DFT results

Q: What does PBEsol ΔSCF on r2SCAN+rVV10 geometries give for a surface Zr atom (bonded to 6 O, and to Cl of the adsorbate; 1.6 Å below the adsorbate-free surface's top heavy atom) beside the adsorbed product of the step O-H* + O-HfCl3* → (O)2HfCl2* + HCl (earlier: HfCl4 binds at O-H and loses Cl as HCl) on hydroxylated (-111) face of monoclinic-phase ZrO2 bearing 4.5 bridging OH groups per square nanometer (coverage 0.75 per nm²) (remark: its lab check passed, but had no case like this; the product may have lower forms; less sure for a transition metal in a compound)?
A: The Zr 3d5/2 BE shift from the substrate signal is -0.25 eV.

Task: estimate the PBEsol ΔSCF on r2SCAN+rVV10 geometries result for a Zr atom (in C9H24N3Zr; bonded to 3 N, and to 3 O of the surface) of the adsorbed product of the step O-H* + Zr(NEtMe)4 → O-Zr(NEtMe)3* + HNEtMe on hydroxylated α-Al2O3(0001) termination with 15.3 μ-OH/nm² (coverage 0.73 per nm²) (remark: not checked against measurements; the product may have lower forms; less sure for a transition metal in a compound).
Answer: core-level Zr 3d5/2 binding-energy shift (relative to Zr bonded to 4 N in gaseous Zr(NEtMe)4) -0.77 eV

Q: What does r2SCAN ΔSCF on r2SCAN+rVV10 geometries give for a Zr atom (in a molecule with no bond to the surface; bonded to 4 N) of intact adsorbed Zr(NMe2)4 on β-Si3N4(0001) (6.0 NH2/nm², 6.0 NH/nm²) (coverage 0.67 per nm²) (remark: not checked against measurements; less sure for a transition metal in a compound)?
A: The Zr 3d5/2 chemical shift relative to Zr bonded to 4 N in gaseous Zr(N(CH3)2)4 is -0.60 eV, the initial-state part of the Zr 3d5/2 shift (relative to Zr bonded to 4 N in gaseous Zr(NMe2)4) is 0.13 eV and the final-state (screening) part of the Zr 3d5/2 shift (relative to Zr bonded to 4 N in gaseous Zr(NMe2)4) is -0.73 eV.